compound	symmetry	case	method	remark	result
Al6Cu6Lu	Immm	(001) in-plane biaxial strain of +0.8%	PET-OMat-S (machine-learned potential)	-	ΔE vs. the undeformed cell 1.291 meV/atom; avg. in-plane stress (+ = tension) 1.771 GPa
CoNiGeSi	P21	+3.6% uniaxial strain along [010]	PET-OMAD-S (machine-learned potential)	-	ΔE vs. the undeformed cell 6.717 meV/atom; applied uniaxial stress (σ > 0 for tension) 4.892 GPa
ordered NaAgSe0.5Te0.25S0.25	I4mm	uniaxial [100] strain of +1.6%, laterally clamped	LDA	-	ΔE vs. the undeformed cell 0.780 meV/atom; applied uniaxial stress (σ > 0 for tension) 0.934 GPa
PbZrBa2O6	P4/mmm	+1% [110] uniaxial strain	PBEsol	-	ΔE vs. the undeformed cell 0.858 meV/atom; applied uniaxial stress (σ > 0 for tension) 1.978 GPa
ordered Ba0.5Sr0.5Hf0.5Zr0.5O3	R-3m	+2% [1-100] uniaxial strain	PBEsol	-	ΔE vs. the undeformed cell 3.942 meV/atom; applied uniaxial stress (σ > 0 for tension) 4.607 GPa
ordered SrHf0.5Ti0.5O3	I4/m	(110) in-plane biaxial strain of +1%	PBEsol	-	ΔE vs. the undeformed cell 2.852 meV/atom; avg. in-plane stress (+ = tension) 3.745 GPa
LiBaP	P-62m	+0.8% biaxial strain in the (0001) plane	PBEsol	-	ΔE vs. the undeformed cell 0.586 meV/atom; avg. in-plane stress (+ = tension) 0.467 GPa
Si2GeN4	P1	+1% uniaxial strain along [010], other dimensions held	GFN1-xTB (tight binding)	-	ΔE vs. the undeformed cell 0.906 meV/atom; applied uniaxial stress (σ > 0 for tension) 2.572 GPa
beta-chromic phosphate	Cmcm	(001) in-plane biaxial strain of +3%	r2SCAN	not the ground state; doubtful	ΔE vs. the undeformed cell 17.38 meV/atom
SnGeSe4	P2/m	-1% uniaxial strain along [001]	LDA	-	ΔE vs. the undeformed cell 0.634 meV/atom; applied uniaxial stress (σ > 0 for tension) -0.965 GPa
Ni2CoMn	Pmm2	(001) in-plane biaxial strain of -4.5%	MEAM (force field)	-	ΔE vs. the undeformed cell 36.75 meV/atom; avg. in-plane stress (+ = tension) -12.48 GPa
rock-salt lead monotelluride	Fm-3m	(001)-plane biaxial strain: +2%, cell clamped out of plane	PBEsol	-	ΔE vs. the undeformed cell 9.987 meV/atom; avg. in-plane stress (+ = tension) 2.269 GPa
ZnCd3O4	P-43m	+1% biaxial strain in the (111) plane	LDA	-	ΔE vs. the undeformed cell 1.372 meV/atom; avg. in-plane stress (+ = tension) 1.516 GPa
RuHfSr2O6	I4/m	-2.4% [110] uniaxial strain	SevenNet-l3i5 (machine-learned potential)	-	ΔE vs. the undeformed cell 5.878 meV/atom; applied uniaxial stress (σ > 0 for tension) -5.955 GPa
Cu5Ni	C2/m	(001) in-plane biaxial strain of -0.75%	PET-OMat-S (machine-learned potential)	-	ΔE vs. the undeformed cell 1.252 meV/atom; avg. in-plane stress (+ = tension) -2.344 GPa
HfZrTiSe6	-	sheet, +2.4% biaxial strain in its plane	PBE	-	ΔE vs. the undeformed cell 9.544 meV/atom; mean normal membrane stress (tension positive) 1.701 N/m
ordered Sn0.25Si0.75	Fmm2	[100]–[001] shear strain: +3.6%	rSCAN	-	ΔE vs. the undeformed cell 4.335 meV/atom; τ 1.559 GPa
Ni2PtTeO6	R3	-2.4% [11-20] uniaxial strain	MACE-MPA-0 (machine-learned potential)	-	ΔE vs. the undeformed cell 2.768 meV/atom; applied uniaxial stress (σ > 0 for tension) -3.080 GPa
monoclinic zirconium(IV) molybdate	C2/c	(010)-plane biaxial strain: +3%, cell clamped out of plane	PET-OMat-S (machine-learned potential)	-	ΔE vs. the undeformed cell 17.75 meV/atom; avg. in-plane stress (+ = tension) 6.593 GPa
VHfSiGe	Pmm2	(001) in-plane biaxial strain of +1.2%	PET-MAD-S 1.6 (machine-learned potential)	doubtful: it relaxed to a cell whose proportions differ from the given one's by over 8%	ΔE vs. the undeformed cell 0.995 meV/atom; avg. in-plane stress (+ = tension) 0.914 GPa
Ga2AlAs2Sb	Cm	+0.75% shear strain between [001] and [010]	PET-MAD-S 1.6 (machine-learned potential)	-	ΔE vs. the undeformed cell 0.126 meV/atom; τ 0.236 GPa
Al3ScO6	R3	+3.6% [0001] uniaxial strain	MACE-MPA-0 (machine-learned potential)	-	ΔE vs. the undeformed cell 10.84 meV/atom; applied uniaxial stress (σ > 0 for tension) 10.35 GPa
Co7Mo3Ti3	R3m	(11-20)-plane biaxial strain: +1.5%, cell clamped out of plane	EAM (force field)	-	ΔE vs. the undeformed cell 6.790 meV/atom; avg. in-plane stress (+ = tension) 5.129 GPa
MoWTaTi	Cmm2	(010) in-plane biaxial strain of -0.8%	EAM (force field)	-	ΔE vs. the undeformed cell 2.542 meV/atom; avg. in-plane stress (+ = tension) -3.074 GPa